DFT results

formula & symmetry & case & functional & surface energy [J m⁻²] \\
\hline
Sr2Mg16In & Cm & (010) surface & r2SCAN meta-GGA & 0.7 \\
Ti$_{2}$CAs & P6$_{3}$/mmc, hexagonal & (10$\bar{1}$2) surface & r2SCAN meta-GGA & 1.8 \\
rhombohedral PbNb$_{2}$O$_{6}$ & R3m, rhombohedral & (0001) surface & r2SCAN meta-GGA & 0.8 \\
SrCu$_{4}$Si$_{3}$ & P4/mmm, tetragonal & (102) surface & r2SCAN meta-GGA & 0.9 \\
B33 ZrAl & - & (010) surface & r2SCAN+rVV10 & 2.1 \\
Sr$_{2}$NI & R$\bar{3}$m, rhombohedral & (0001) surface & r2SCAN+rVV10 & 0.6 \\
Sc$_{5}$Ga$_{2}$Sb & I4/mcm, tetragonal & (105) surface & r2SCAN+rVV10 & 1.4 \\
BaCdAsF & P4/nmm, tetragonal & (101) surface & r2SCAN+rVV10 & 0.8 \\
Th$_{2}$PbC & R$\bar{3}$m, rhombohedral & (10$\bar{1}$4) surface & r2SCAN meta-GGA & 1.0 \\
Au$_{2}$HfIn & Fm$\bar{3}$m, cubic & (110) surface & DFT (PBEsol) & 1.2 \\
KTa2Se4 & Pm & (110) surface & DFT (PBEsol) & 0.3 \\
YSc$_{3}$Ni$_{4}$ & R$\bar{3}$m, rhombohedral & (11$\bar{2}$0) surface, spin-unpolarized & r2SCAN meta-GGA & 1.4 \\